Formula  Symmetry  Functional  Remark  Result
tetragonal MgCu₂GeTe₄  I4̄2m  HSE06 with spin–orbit coupling  -  ni at 600 K 3.7e+16 cm⁻³; ni at 900 K 8e+17 cm⁻³
monoclinic Sn₂Cd₂SbAs₃  C2  r2SCAN with spin–orbit coupling  The undoped crystal's own electrons and holes change the coefficient by 10 μV/K or more up to 10¹⁹ per cm³ at 300 K, up to 10¹⁹ at 600 K and up to 10²⁰ at 900 K, and the second set's often at heavier doping and lower temperature too. Those values, of which some even have their sign reversed, hang on the gap, and on giving electrons and holes the same relaxation time. r2SCAN usually makes a gap too narrow. HSE06 gives these bands a gap of 0.11 eV  ni at room temperature 5.7e+17 cm⁻³; ni at 600 K 2.4e+18 cm⁻³; ni at 900 K 6.2e+18 cm⁻³
Al2GeSe  I-42d  HSE06 with spin–orbit coupling  -  ni at 900 K 2.1e+15 cm⁻³
Ba5Hf4S13  I4/mmm  r2SCAN with spin–orbit coupling  The undoped crystal's own electrons and holes change the coefficient by 10 μV/K or more up to 10¹⁹ per cm³ at 900 K, and the second set's often at heavier doping and lower temperature too. Those values hang on the gap, and on giving electrons and holes the same relaxation time. r2SCAN usually makes a gap too narrow. HSE06 gives these bands a gap of 1.37 eV  ni at 600 K 1.7e+16 cm⁻³; ni at 900 K 5.5e+17 cm⁻³